Calculated properties

Crystal  Symmetry  Case  Functional  Remark  Result
monoclinic hafnium(IV) oxide  P2₁/c  Nb_{Hf}-Mg_{Hf} associate, ground-state structure at each charge state q  DD-r2SCAN  the supercell may bias an open shell's anisotropy; not checked against measurements  dE_f/dε_∥ ((001) biaxial strain, tension positive, charge state -2, E_F = E_VBM) -10 meV/%; linear coefficient of E_f(ε) for uniaxial stress in the [100] direction, ε > 0 in tension, charge state -2, ε_F at the VBM -86 meV/%
monoclinic ZrO2  P21/c  Nb on Zr's site next to interstitial O, in its lowest form at each charge  r²SCAN  the supercell may bias an open shell's anisotropy; not checked against measurements  dE_f/dε_∥ ((001) biaxial strain, tension positive, charge state -2, E_F = E_VBM) 54 meV/%; linear coefficient of E_f(ε) for uniaxial stress in the [100] direction, ε > 0 in tension, charge state -2, ε_F at the VBM 0 meV/%
beta-Si3N4  P63/m  C on N's site next to Ge on Si's site, in its lowest form at each charge  r²SCAN  the supercell may bias an open shell's anisotropy; not checked against measurements  slope of the defect formation energy versus biaxial strain in the (001) plane (tensile positive) for charge state 0 -269 meV/%; dE_f/dε for uniaxial stress ∥ [100] (ε > 0 in tension, q = 0, min. over orientations) -84 meV/%; dE_f/dε for uniaxial stress ∥ [100] (ε > 0 in tension, q = 0, max. over orientations) -68 meV/%
CaF2  Fm-3m  vacancy of Ca next to interstitial F, in its lowest form at each charge  r²SCAN  the supercell may bias an open shell's anisotropy; not checked against measurements  dE_f/dε_∥ ((001) biaxial strain, tension positive, charge state -2, E_F = E_VBM) -165 meV/%; minimum ∂E_form/∂ε over orientations, uniaxial tension along [110] with lateral relaxation, charge state -2, Fermi level at E_v -63 meV/%; max. dE_f/dε over orientations (uniaxial stress ∥ [110], tensile ε > 0, q = -2, E_F = E_VBM) -24 meV/%